Simulation summary

Crystal; Theory; Remark; Result
Pd4Se (001) on MgS (100); r²SCAN+rVV10 with HSE06 band edges; this method failed a lab check: a barrier's change between two metals on one substrate; "Schottky barrier to the conduction band 2.00 eV; Schottky barrier to the valence band 1.84 eV"
film of PbF2 (110) on cubic CdS (110); r²SCAN+rVV10 with HSE06 band edges; -; "E_v(film) - E_v(substrate) -1.57 eV; E_c(film) - E_c(substrate) 1.75 eV"
monolayer SiH stacked on monolayer SnS2; r²SCAN+rVV10 with HSE06 band edges; unreliable, as it has next to no gap; E_c(top layer) - E_c(bottom layer) 2.28 eV
F-43m GaAs(110) on Fd-3m ZnAl2S4(110); r²SCAN+rVV10 with HSE06 band edges; -; "E_v(film) - E_v(substrate) 1.82 eV; E_c(film) - E_c(substrate) -0.289 eV"
Ba3V2O8 (01-15) covered by SrMg2Sb2 (10-11); r²SCAN+rVV10; -; "work of separation W_sep 0.709 J m-2; shortest interatomic distance across the interface 1.96 Å; interface dipole potential 0.752 eV"
F-43m ZnSe(110) on Fm-3m Li2S(110), fit 2; r²SCAN+rVV10; -; "work of separation W_sep 0.372 J m-2; shortest interatomic distance across the interface 2.38 Å; interface dipole potential 0.963 eV"
film of SrGeO3 (10-1) on GeS (100); r²SCAN+rVV10 with HSE06 band edges; -; "E_v(film) - E_v(substrate) -3.67 eV; E_c(film) - E_c(substrate) -0.0916 eV"
CdF2 (111) covered by hexagonal C (0001); r²SCAN+rVV10; this method failed a lab check: work of separation; work of separation W_sep 0.326 J m-2